{"formula": "InMg2", "sg": "I4/mmm", "xc": "rSCAN", "enthalpy of formation [eV atom⁻¹]": -0.08}
{"formula": "Al2Cs2P2S", "sg": "C2/m", "xc": "PBEsol+D3(BJ)", "theoretical E_gap [eV]": 1.63}
{"formula": "Ni2RuY3", "sg": "P4/mmm", "xc": "MACE-MPA-0 (machine-learned potential)", "bulk modulus B_0 [GPa]": 87}
{"formula": "CaC2", "sg": "P42/mnm", "xc": "HSE06", "theoretical E_gap [eV]": 3.20}
{"formula": "tetraarsenic pentasulfide (As4S5)", "sg": "P2_1/m", "case": "under 4 GPa pressure", "xc": "LDA", "theoretical smallest valence-to-conduction band gap at the same k-point [eV]": 1.433}
{"formula": "CsKCdS2", "sg": "P3m1", "xc": "RS-DDH", "theoretical smallest valence-to-conduction band gap at the same k-point [eV]": 2.176}
{"formula": "AlMgCu6", "sg": "Fm-3m", "case": "in the Pt6MgAl lattice", "xc": "r2SCAN", "theoretical E_gap [eV]": 0.00}
{"formula": "Ta2WNbC2", "sg": "Pm", "xc": "r2SCAN", "electron-phonon coupling constant λ": 0.385, "electronic mean free path ℓ at 300 K [nm]": 7.912}
{"formula": "PbCu2MgTe4", "sg": "I-42m", "xc": "HSE06", "remark": "doubtful", "theoretical E_gap [eV]": 0.21}
{"formula": "GaInPt5", "sg": "P4/mmm", "xc": "HSE06", "remark": "doubtful: it includes the strain energy of another functional's geometry", "enthalpy of formation [eV atom⁻¹]": -0.52}
{"formula": "KInH2F4", "sg": "I422", "xc": "PBEsol", "frequency of the lowest Γ-point optical mode (negative values denote imaginary frequencies) [cm-1]": -45.39, "mean electronic dielectric constant ε_∞": 2.736, "zero-frequency electronic refractive index (directional average)": 1.654, "Δn (n_e − n_o)": 0.006}
{"formula": "Sr4In6O12Te", "sg": "I-43m", "xc": "MGGAC", "average electron effective mass [mₑ]": 0.44}